Computed values

formula  method  remark  result
one W adatom on monolayer WSe2 stretched biaxially by 1.5%  transition-state theory on r2SCAN+rVV10  this method missed its lab check on barriers; the adatom is metastable, as it's lower once it enters or rearranges the surface  rate per path of hopping in the easiest direction (25 °C) 6e+07 s⁻¹; rate per path of hopping in the easiest direction (100 °C) 5.8e+08 s⁻¹; rate per path of hopping in the easiest direction (250 °C) 7.9e+09 s⁻¹; rate per path of hopping in the easiest direction (400 °C) 3.3e+10 s⁻¹
single Zn atom adsorbed on TiN(111) with a complete O overlayer at the bulk-continuation N sites  transition-state theory on rev-vdW-DF2  the same calculation in r2SCAN+rVV10 missed its lab check on barriers; the search for paths was incomplete; a saddle lies slightly off the traced path; an idealized termination; the prefactor is assumed, and may be tenfold off; only a scale, as the barrier is under 3 kT  rate per path of hopping in the easiest direction (25 °C) 4.2e+12 s⁻¹; rate per path of hopping in the easiest direction (100 °C) 5.7e+12 s⁻¹; rate per path of hopping in the easiest direction (250 °C) 8.7e+12 s⁻¹; rate per path of hopping in the easiest direction (400 °C) 1.2e+13 s⁻¹
adsorbed Co monomer on compressively strained Ta(110) (3%, biaxial)  transition-state theory on PBEsol with r2SCAN+rVV10's prefactor  not checked against measurements; functionals disagree on its spin  rate per path of hopping in the easiest direction (25 °C) 4500 s⁻¹; rate per path of hopping in the easiest direction (100 °C) 260000 s⁻¹; rate per path of hopping in the easiest direction (250 °C) 2.6e+07 s⁻¹; rate per path of hopping in the easiest direction (400 °C) 3.3e+08 s⁻¹
lone osmium adatom on otherwise adsorbate-free β-Si3N4(0001)  transition-state theory on rev-vdW-DF2 with r2SCAN+rVV10's prefactor  the same calculation in r2SCAN+rVV10 missed its lab check on barriers; the surface is metastable, as it has a lower form  rate per path of hopping in the easiest direction (25 °C) 2.6e-37 s⁻¹; rate per path of hopping in the easiest direction (100 °C) 2.1e-27 s⁻¹; rate per path of hopping in the easiest direction (250 °C) 4.1e-16 s⁻¹; rate per path of hopping in the easiest direction (400 °C) 7.4e-10 s⁻¹
a single Pd adatom on monolayer h-BN  transition-state theory on PBEsol with r2SCAN+rVV10's prefactor  the same calculation in r2SCAN+rVV10 missed its lab check on barriers  rate per path of hopping in the easiest direction (25 °C) 1.8e+08 s⁻¹; rate per path of hopping in the easiest direction (100 °C) 1.1e+09 s⁻¹; rate per path of hopping in the easiest direction (250 °C) 8.5e+09 s⁻¹; rate per path of hopping in the easiest direction (400 °C) 2.7e+10 s⁻¹
single Fe atom adsorbed on monolayer MoSe2  transition-state theory on rev-vdW-DF2 with r2SCAN+rVV10's prefactor  the same calculation in r2SCAN+rVV10 missed its lab check on barriers; the program warned about an electronic state; assumes that the spin changes freely along the path  rate per path of hopping in the easiest direction (25 °C) 0.032 s⁻¹; rate per path of hopping in the easiest direction (100 °C) 29 s⁻¹; rate per path of hopping in the easiest direction (250 °C) 71000 s⁻¹; rate per path of hopping in the easiest direction (400 °C) 5.3e+06 s⁻¹
individual Sb atom on the (111) surface of Pt  transition-state theory on RPBE with r2SCAN+rVV10's prefactor  the same calculation in r2SCAN+rVV10 missed its lab check on barriers  rate per path of hopping in the easiest direction (25 °C) 1.2e+08 s⁻¹; rate per path of hopping in the easiest direction (100 °C) 9e+08 s⁻¹; rate per path of hopping in the easiest direction (250 °C) 8.7e+09 s⁻¹; rate per path of hopping in the easiest direction (400 °C) 3.1e+10 s⁻¹
a single Mn adatom on Cu(110) under 3% of biaxial tension  transition-state theory on r2SCAN+rVV10  not checked against measurements; the adatom is metastable, as it's lower once it enters or rearranges the surface; only a scale, as the barrier is under 3 kT  rate per path of hopping in the easiest direction (250 °C) 1.4e+11 s⁻¹; rate per path of hopping in the easiest direction (400 °C) 2.5e+11 s⁻¹
a single B adatom on bare RuAl(110)  transition-state theory on rev-vdW-DF2  the same calculation in r2SCAN+rVV10 missed its lab check on barriers  rate per path of hopping in the easiest direction (25 °C) 3.8e-16 s⁻¹; rate per path of hopping in the easiest direction (100 °C) 2e-10 s⁻¹; rate per path of hopping in the easiest direction (250 °C) 0.00067 s⁻¹; rate per path of hopping in the easiest direction (400 °C) 2.8 s⁻¹
adsorbed Ta monomer on compressively strained Al(111) (1.5%, biaxial)  transition-state theory on r2SCAN+rVV10  not checked against measurements; the prefactor is assumed, and may be tenfold off; only a scale, as the barrier is under 3 kT  rate per path of hopping in the easiest direction (400 °C) 1.1e+12 s⁻¹
individual Ge atom on the (0001) surface of Ti  transition-state theory on PBEsol  the same calculation in r2SCAN+rVV10 missed its lab check on barriers; the program warned about an electronic state; the prefactor is assumed, and may be tenfold off; only a scale, as the barrier is under 3 kT  rate per path of hopping in the easiest direction (25 °C) 1.2e+12 s⁻¹; rate per path of hopping in the easiest direction (100 °C) 2e+12 s⁻¹; rate per path of hopping in the easiest direction (250 °C) 4.2e+12 s⁻¹; rate per path of hopping in the easiest direction (400 °C) 6.7e+12 s⁻¹
a single Ti adatom on Hf(0001)  transition-state theory on r2SCAN+rVV10 with PBEsol's prefactor  this method missed its lab check on barriers; the slab's magnetism may be an artefact; only a scale, as the barrier is under 3 kT  rate per path of hopping in the easiest direction (250 °C) 1.1e+11 s⁻¹; rate per path of hopping in the easiest direction (400 °C) 2.1e+11 s⁻¹
individual Si atom on the (100) surface of W  transition-state theory on PBEsol with r2SCAN+rVV10's prefactor  the same calculation in r2SCAN+rVV10 missed its lab check on barriers  rate per path of hopping in the easiest direction (25 °C) 7.2e-23 s⁻¹; rate per path of hopping in the easiest direction (100 °C) 8.2e-16 s⁻¹; rate per path of hopping in the easiest direction (250 °C) 9.2e-08 s⁻¹; rate per path of hopping in the easiest direction (400 °C) 0.0027 s⁻¹
a single V adatom on bare TaC(100)  transition-state theory on rev-vdW-DF2 with r2SCAN+rVV10's prefactor  the same calculation in r2SCAN+rVV10 missed its lab check on barriers  rate per path of hopping in the easiest direction (25 °C) 3.2e+08 s⁻¹; rate per path of hopping in the easiest direction (100 °C) 1.5e+09 s⁻¹; rate per path of hopping in the easiest direction (250 °C) 8.6e+09 s⁻¹; rate per path of hopping in the easiest direction (400 °C) 2.3e+10 s⁻¹
a single Ge adatom on Mg(0001)  transition-state theory on RPBE with r2SCAN+rVV10's prefactor  the same calculation in r2SCAN+rVV10 missed its lab check on barriers  rate per path of hopping in the easiest direction (25 °C) 7.7e+10 s⁻¹
single Ga atom adsorbed on monolayer MoS2  transition-state theory on r2SCAN+rVV10  this method missed its lab check on barriers; the program warned about an electronic state; may depend on the cell and k-mesh  rate per path of hopping in the easiest direction (25 °C) 7.6e+09 s⁻¹; rate per path of hopping in the easiest direction (100 °C) 2.9e+10 s⁻¹; rate per path of hopping in the easiest direction (250 °C) 1.3e+11 s⁻¹
single Si atom adsorbed on monolayer WS2  transition-state theory on HSE06//r2SCAN+rVV10 with r2SCAN+rVV10's prefactor  the same calculation in r2SCAN+rVV10 missed its lab check on barriers; assumes that the spin changes freely along the path  rate per path of hopping in the easiest direction (25 °C) 110000 s⁻¹; rate per path of hopping in the easiest direction (100 °C) 2.9e+06 s⁻¹; rate per path of hopping in the easiest direction (250 °C) 1.2e+08 s⁻¹; rate per path of hopping in the easiest direction (400 °C) 9e+08 s⁻¹
a single Co adatom on Ir(111) under 3% of biaxial compression  transition-state theory on r2SCAN+rVV10  not checked against measurements  rate per path of hopping in the easiest direction (25 °C) 3.1e+09 s⁻¹; rate per path of hopping in the easiest direction (100 °C) 1.2e+10 s⁻¹; rate per path of hopping in the easiest direction (250 °C) 5.1e+10 s⁻¹
individual Na atom on the (100) surface of Pd  transition-state theory on RPBE with PBEsol's prefactor  the same calculation in r2SCAN+rVV10 missed its lab check on barriers; the slab's magnetism may be an artefact; only a scale, as the barrier is under 3 kT  rate per path of hopping in the easiest direction (400 °C) 1.8e+11 s⁻¹
adsorbed Al monomer on compressively strained Ru(0001) (3%, biaxial)  transition-state theory on r2SCAN+rVV10  not checked against measurements  rate per path of hopping in the easiest direction (25 °C) 1.3e+10 s⁻¹; rate per path of hopping in the easiest direction (100 °C) 4e+10 s⁻¹; rate per path of hopping in the easiest direction (250 °C) 1.4e+11 s⁻¹
isolated B adatom on a 1T-HfS2 monolayer  transition-state theory on rev-vdW-DF2  the same calculation in r2SCAN+rVV10 missed its lab check on barriers; the prefactor is assumed, and may be tenfold off  rate per path of hopping in the easiest direction (25 °C) 380 s⁻¹; rate per path of hopping in the easiest direction (100 °C) 54000 s⁻¹; rate per path of hopping in the easiest direction (250 °C) 1.7e+07 s⁻¹; rate per path of hopping in the easiest direction (400 °C) 4.2e+08 s⁻¹
a single Ir adatom on monolayer 1T-SnS2  transition-state theory on PBEsol  the same calculation in r2SCAN+rVV10 missed its lab check on barriers; the prefactor is assumed, and may be tenfold off  rate per path of hopping in the easiest direction (25 °C) 3e-26 s⁻¹; rate per path of hopping in the easiest direction (100 °C) 1.9e-18 s⁻¹; rate per path of hopping in the easiest direction (250 °C) 1.6e-09 s⁻¹; rate per path of hopping in the easiest direction (400 °C) 0.00015 s⁻¹
individual Cl atom on the (0001) surface of Os  transition-state theory on PBEsol with r2SCAN+rVV10's prefactor  the same calculation in r2SCAN+rVV10 missed its lab check on barriers  rate per path of hopping in the easiest direction (25 °C) 3.7e+08 s⁻¹; rate per path of hopping in the easiest direction (100 °C) 2.3e+09 s⁻¹; rate per path of hopping in the easiest direction (250 °C) 1.9e+10 s⁻¹; rate per path of hopping in the easiest direction (400 °C) 6.2e+10 s⁻¹
single Co adatom on the Mo_0.75Pt_0.25 top layer of Mo(110)  transition-state theory on RPBE with r2SCAN+rVV10's prefactor  not checked against measurements; functionals disagree on its spin; the added element's arrangement is assumed  rate per path of hopping in the easiest direction (25 °C) 12 s⁻¹; rate per path of hopping in the easiest direction (100 °C) 2700 s⁻¹; rate per path of hopping in the easiest direction (250 °C) 1.3e+06 s⁻¹; rate per path of hopping in the easiest direction (400 °C) 3.9e+07 s⁻¹